At the PET-OMat-S (machine-learned potential) level, Ti₂TlInSn₂ intermetallic in Pm (remark: doubtful: the cell and its end members may not have kept one structure) shows an enthalpy of mixing ΔH_mix from the Cmcm end members TiInSn and TiTlSn of 60.41 meV atom⁻¹.